When the (311) surface of Cu2O [Pn-3m] (6.4 Å film) is calculated with vdW-DF (remark: doubtful: it includes the strain energy of another functional's geometry), the E_surf is 0.87 J/m2. When MnAsSe4 [C2/m, monoclinic] is calculated with rVV10, the D(E) averaged from about 0.2 eV below to about 0.2 eV above EF is 0.367 states/eV per atom, the spin polarization ratio near the Fermi energy is 18.20 % and the largest local magnetic moment (spin contribution) is 2.778 μB. When the (11-20) facet of TlKI2 [R-3m, rhombohedral] (7.4-Å-thick slab) is calculated with HSE06 hybrid DFT, the mean distance to the closest neighbouring atom is 3.484 Å, the z_max − z_min of the slab's atomic positions is 4.911 Å and the minimum nearest-neighbour distance is 3.393 Å. When a freestanding sheet of SnSe5 [C2/m, monoclinic] (2-layer) is calculated with DFT-LDA, the valence band maximum below the vacuum level is 5.98 eV.